DFT results

amorphous InGaZnO4 quenched at 270 K/ps, Ga atom (bonded to 5 O at 1.83 to 2.09 Å), pristine, quenched model 3; r²SCAN with semicore states (remark: such values missed their lab check; a learned potential made the glass); NQCC C_Q for Ga-71: -19.0 MHz